Mn4Co8ZnIn3 (Pm-3m), +0.5% biaxial strain in the (110) plane by PET-OMat-S (machine-learned potential) => cell volume per atom 12.9 Å^3/atom
BiCaSbZn (I4/mmm), +1% isotropic strain within the (100) plane by hybrid DFT (HSE06) => cell volume per atom 27.3 Å^3/atom